formula; symmetry; method; result
ZrTi5Co4; P4/mmm; DFT (r2SCAN); mean interband ε2 from 800 to 2500 nm 33
K2Au2USe4; C2/m; r2SCAN+rVV10; "nearest neighbours (Au–Se) 2.58 Å; nearest neighbours (U–Se) 2.85 Å; nearest neighbours (K–Se) 3.28 Å"
SrNi2Cu intermetallic; R3m; DFT (r2SCAN); states at the Fermi level 0.54 per eV per atom
cesium thallium uranium selenide (CsTl2U3Se8); Cm; r2SCAN+rVV10; "electrons per atom (filled shells, Cs 5p) 6.0; band centre from the Fermi level (filled shells, Cs 5p) -8.55 eV; electrons per atom (filled shells, Tl 6s) 1.9; band centre from the Fermi level (filled shells, Tl 6s) -4.89 eV; electrons per atom (filled shells, Tl 6p) 1.0; electrons per atom (filled shells, U 6d) 2.4"